Computed values

| Crystal | Symmetry | System | Theory | Remark | Result |
|---|---|---|---|---|---|
| IGZO (ZnInGaO$_4$) | R3m | scandium at the indium position, ordered structure, neutral defect, directionally averaged | PBEsol (partly with r²SCAN force constants) + T-matrix and Boltzmann transport | the same calculation in r2SCAN missed its lab check; the real, disordered material conducts heat much less well | defect density required to reduce the lattice thermal conductivity by 10% at 300 K 2.2e+20 cm^-3 |
| 3C-carborundum | F$\bar{4}$3m | lithium at an interstitial site, q = +1, no scattering by free electrons or holes | r²SCAN + T-matrix and Boltzmann transport | this method missed its lab check on dopants that give free carriers; the defect's scattering is probably a little low; may not be converged in the phonon mesh | defect density required to reduce the lattice thermal conductivity by 10% at 300 K 3.2e+19 cm^-3; defect density required to reduce the lattice thermal conductivity by 50% at 300 K 7.3e+20 cm^-3 |
| wurtzite aluminium nitride | P6$_3$mc | arsenic at the nitrogen position, defect charge +1, spin moment 1 μ$_B$, scattering by free carriers excluded, direction-averaged | r²SCAN + T-matrix and Boltzmann transport | this method missed its lab check on dopants that give free carriers; the defect's scattering is probably a little low; leaves out scattering by the defect's spin or reorientation | defect density required to reduce the lattice thermal conductivity by 10% at 300 K 1.5e+18 cm^-3; defect density required to reduce the lattice thermal conductivity by 50% at 300 K 2.8e+19 cm^-3 |
| α-aluminium oxide | R$\bar{3}$c | arsenic at an interstitial site, charge state +3, free-carrier scattering neglected, directionally averaged | HSE06 (partly with r²SCAN force constants) + T-matrix and Boltzmann transport | the same calculation in r2SCAN missed its lab check on dopants that give free carriers; the defect's scattering is probably a little low | defect density required to reduce the lattice thermal conductivity by 10% at 300 K 1.6e+19 cm^-3; defect density required to reduce the lattice thermal conductivity by 50% at 300 K 2.6e+20 cm^-3 |
| C | Fd-3m | S on C's site, charge +2, no free-carrier scattering | r²SCAN + T-matrix and Boltzmann transport | this method missed its lab check on dopants that give free carriers | defect density required to reduce the lattice thermal conductivity by 10% at 300 K 3.1e+18 cm^-3; defect density required to reduce the lattice thermal conductivity by 50% at 300 K 5.7e+19 cm^-3 |
| cubic boron nitride | - | arsenic at an interstitial site, q = -1, no scattering by free electrons or holes | r²SCAN + T-matrix and Boltzmann transport | this method missed its lab check on dopants that give free carriers; the defect's scattering is probably a little low | defect density required to reduce the lattice thermal conductivity by 10% at 300 K 1.9e+18 cm^-3; defect density required to reduce the lattice thermal conductivity by 50% at 300 K 3.3e+19 cm^-3 |
| rock-salt magnesia | - | boron at an interstitial site, q = +3, no scattering by free electrons or holes | HSE06 (partly with r²SCAN force constants) + T-matrix and Boltzmann transport | the same calculation in r2SCAN missed its lab check on dopants that give free carriers; the defect's scattering is probably a little low | defect density required to reduce the lattice thermal conductivity by 10% at 300 K 1.7e+19 cm^-3; defect density required to reduce the lattice thermal conductivity by 50% at 300 K 2.4e+20 cm^-3 |
| zinc-blende Ge$_{0.5}$Si$_{0.5}$ | F$\bar{4}$3m | selenium at the germanium position, ordered model, q = +1, S = 1/2, without phonon-carrier scattering | HSE06 (partly with r²SCAN force constants) + T-matrix and Boltzmann transport | the same calculation in r2SCAN missed its lab check on dopants that give free carriers; leaves out scattering by the defect's spin or reorientation; from a small supercell, whose images affect the defect strongly; the real, disordered material conducts heat much less well | defect density required to reduce the lattice thermal conductivity by 10% at 300 K 1.6e+18 cm^-3; defect density required to reduce the lattice thermal conductivity by 50% at 300 K 3.1e+19 cm^-3 |
| zinc-blende indium(III) phosphide | F$\bar{4}$3m | antimony at the indium position, charge state q = 0 | r²SCAN + T-matrix and Boltzmann transport | this method missed its lab check | defect density required to reduce the lattice thermal conductivity by 10% at 300 K 3.8e+17 cm^-3; defect density required to reduce the lattice thermal conductivity by 50% at 300 K 1.3e+19 cm^-3 |